DFT results

DFT-PBE predicts that a (100)-oriented surface of Co-Ag-Sn compound CoAgSn2 in Pmn21, #31 (slab thickness = 7.8 Å) has a density of states within about 0.2 eV of the Fermi level of 0.720 states/eV per atom.
DFT (LDA) predicts that FeNiB2 in Pmn21 (remark: doubtful) has a density of states within about 0.2 eV of the Fermi level of 0.325 states/eV per atom.
DFT-PBE predicts that Y2AlSnGe2 in C2/m has a density of states within about 0.2 eV of the Fermi level of 0.409 states/eV per atom.
DFT-r2SCAN predicts that the (010) surface of Ca3Au in Pnma (9.7 Å film) (remark: doubtful) has a density of states within about 0.2 eV of the Fermi level of 0.828 states/eV per atom.
DFT (LDA) gives a (11-20)-oriented surface of WC-type molybdenum phosphide (slab thickness = 11.2 Å) a density of states within about 0.2 eV of the Fermi level of 0.740 states/eV per atom.
DFT-PBEsol predicts that the Ta-W compound TaW in Cmmm, #65 has a density of states within about 0.2 eV of the Fermi level of 0.746 states/eV per atom and a mean Fermi velocity of 6.498 10⁵ m/s.
DFT-PBE gives the (100) surface of Ru2IrCo in I4/mmm (7.4 Å film) a density of states within about 0.2 eV of the Fermi level of 1.552 states/eV per atom.
r2SCAN+rVV10 gives the (110) surface of CuIn4 in Ccce (11.0 Å film) a density of states within about 0.2 eV of the Fermi level of 0.361 states/eV per atom.
DFT-PBEsol gives the Zr-Cd compound Zr3Cd in Pm-3m, #221 a density of states within about 0.2 eV of the Fermi level of 0.906 states/eV per atom.
DFT-PBE gives a (010)-oriented surface of SnPbSi3CGe4 in Cm, #8 (slab thickness = 5.8 Å) a density of states within about 0.2 eV of the Fermi level of 0.422 states/eV per atom.
DFT-PBEsol gives a (010)-oriented surface of Mo-Fe-Al compound MoFeAl6 in C2/m, #12 (slab thickness = 5.5 Å) (remark: doubtful) a density of states within about 0.2 eV of the Fermi level of 0.937 states/eV per atom.
DFT-PBEsol gives a (110)-oriented surface of fluorite-type cobalt disilicide in Fm-3m, #225 (slab thickness = 5.6 Å) a density of states within about 0.2 eV of the Fermi level of 0.490 states/eV per atom.
DFT-r2SCAN gives a (100)-oriented surface of HfVSi (hafnium vanadium silicide) in P4/nmm, #129 (slab thickness = 3.6 Å) a density of states within about 0.2 eV of the Fermi level of 1.099 states/eV per atom.
DFT-PBEsol predicts that a (11-20)-oriented surface of TaNbC (tantalum niobium carbide) in P3m1, #156 (slab thickness = 7.8 Å) has a density of states within about 0.2 eV of the Fermi level of 0.626 states/eV per atom.
vdW-DF-cx gives ZrTiTe4 in P2/m (remark: doubtful: the k-mesh, or the interpolation on it, may be too coarse) a density of states within about 0.2 eV of the Fermi level of 0.337 states/eV per atom.
DFT-r2SCAN predicts that a slab model of the (010) surface of Ir-Pt compound IrPt (≈8 Å thick, Ir → Co substitution at the outermost Ir sites) has a density of states within about 0.2 eV of the Fermi level of 1.026 states/eV per atom, a spin polarisation near the Fermi level of 3.11 % and a largest spin moment on one atom of 2.191 μB.